trigonal HfNbSi<sub>2</sub>C<sub>4</sub> (P3m1, trigonal), -2.25% biaxial strain parallel to (0001); DFT-r2SCAN; volume: 12.3 Å³/atom